formula, space group, case, method, remark, result
monoclinic Ba2LaZrO6, #12, under 12 GPa, r2SCAN+SOC, -, density of states within about 0.2 eV of the Fermi energy 0.687 states/eV per atom
rock-salt indium arsenide, #225, "+2% equibiaxial strain in (001), other strain components zero", DFT (LDA), -, density of states within about 0.2 eV of the Fermi energy 0.616 states/eV per atom; average vF 8.170 10⁵ m/s
tetragonal MnAl2, #123, fixed MnGa2 cell, v2-sregTM, -, density of states within about 0.2 eV of the Fermi energy 0.458 states/eV per atom; average vF 4.612 10⁵ m/s; spin polarization near EF -18.35 %; largest local magnetic moment (spin contribution) 1.762 μ_B
orthorhombic Re5Ga, #65, "(100) biaxial strain, ε = +3%", LDA (VWN), -, density of states within about 0.2 eV of the Fermi energy 1.050 states/eV per atom
orthorhombic Nb2PdSi2, #71, +0.75% [100] uniaxial strain, HSE12s, -, density of states within about 0.2 eV of the Fermi energy 0.224 states/eV per atom; strain energy per atom 0.649 meV/atom; uniaxial stress (tension positive) 1.884 GPa
tetragonal Sr2AuCoSi2, #115, -, HSE12s, not the ground state, density of states within about 0.2 eV of the Fermi energy 0.377 states/eV per atom; spin polarization near EF 2.15 %; largest local magnetic moment (spin contribution) 2.010 μ_B
trigonal C2GeSi, #156, -, DFT-PBEsol, -, density of states within about 0.2 eV of the Fermi energy 0.207 states/eV per atom
cubic SrMgZnAl, #216, under 1.5 GPa, LDA (VWN), -, density of states within about 0.2 eV of the Fermi energy 0.351 states/eV per atom; average vF 8.384 10⁵ m/s